{"compound": "Zr₂Te₃SeCl₄", "space_group": "No. 8", "system": "+1.5% shear strain between [100] and [010]", "method": "r2SCAN meta-GGA", "energy relative to the unstrained cell [meV/atom]": 0.518, "shear stress [GPa]": 0.368}
{"compound": "GaBP₂", "space_group": "No. 115", "system": "+1% uniaxial strain along [001]", "method": "GGA-PBEsol", "energy relative to the unstrained cell [meV/atom]": 0.892, "uniaxial stress, positive in tension [GPa]": 1.898}
{"compound": "BiCuSeO", "space_group": "P4/nmm", "system": "+1.5% biaxial strain in the (001) plane, other dimensions held", "method": "GGA-PBEsol", "energy relative to the unstrained cell [meV/atom]": 5.120, "mean in-plane stress, positive in tension [GPa]": 3.119}
{"compound": "ordered Sc₀.₄In₀.₂Al₀.₄N", "space_group": "No. 12", "system": "+2% biaxial strain in the (001) plane, other dimensions held", "method": "PET-OMat-S (machine-learned potential)", "energy relative to the unstrained cell [meV/atom]": 11.60, "mean in-plane stress, positive in tension [GPa]": 8.285}